DFT-LDA predicts that Ir2 O8 Ru1 W1 [Cmmm, #65] (biaxial ε_∥ = -3%, (100) plane) has a DOS within ~0.4 eV of E_F of 0.412 states/eV per atom.
GGA-PBEsol gives O4 Ti1 W1 [Pmn21, #31] (biaxial ε_∥ = +1%, (001) plane) a DOS within ~0.4 eV of E_F of 0.439 states/eV per atom, an elastic strain energy of 1.731 meV per atom and an average in-plane normal stress (+ tensile, − compressive) of 2.840 GPa.
GGA-PBE gives B3 C3 Mo1 Nb5 [P3m1, #156] (under 7.5 GPa) a DOS within ~0.4 eV of E_F of 0.428 states/eV per atom.
DFT-LDA predicts that Al7 Ni1 Pt2 Ru4 [P4mm, #99] (under 4 GPa) has a DOS within ~0.4 eV of E_F of 0.437 states/eV per atom.
r2SCAN+D3(BJ) gives ordered NbMoS2.5Se1.5 [P3m1, #156] (biaxial ε_∥ = +0.8%, (0001) plane) (remark: doubtful) a DOS within ~0.4 eV of E_F of 0.359 states/eV per atom.
GGA-PBE gives Li3 Mn1 [P4/mmm, #123] a DOS within ~0.4 eV of E_F of 0.763 states/eV per atom and a maximum site-projected spin moment of 3.863 μB.
revPBE gives Mo3W5N8 [P-3m1] (remark: doubtful: the cells may differ in a second way, such as a distortion that only some of them made, so their differences needn't come from the stated change) a DOS within ~0.4 eV of E_F of 0.438 states/eV per atom.
r2SCAN meta-GGA predicts that Mo5B2Si [I4/mcm] (at 2.5 GPa) has a DOS within ~0.4 eV of E_F of 0.584 states/eV per atom.